1. amorphous InGaZnO4 of low density (4.75 g/cm³), Zn atom (bonded to 5 O; to 4 O without the defect; 2.60 Å from the defect) at interstitial H (charge -1; as a hydroxyl; nearest metals Zn at 2.6 Å, Zn at 2.6 Å, In at 2.7 Å, Ga at 2.8 Å and Ga at 3.1 Å): r2SCAN (remark: not checked against measurements; a learned potential made the glass; metals trap two of the electrons, and in HSE06 such forms are almost never as stable as charge +1; without the cell's charged background, about 0.2 eV higher per unit of positive charge; with the core hole its sign may differ) Zn 1s binding energy shift without final-state effects, relative to the Zn average in the defect-free film -0.12 eV, initial-state chemical shift of the Zn 1s XPS binding energy from the same atom's defect-free value -0.77 eV